Calculated properties

HSE06 gives GeWO4 [C2/c] a theoretical energy gap of 2.60 eV.

r²SCAN+rVV10 predicts that Sr2CeHgS5 [Cmc21] has a theoretical energy gap of 0.72 eV.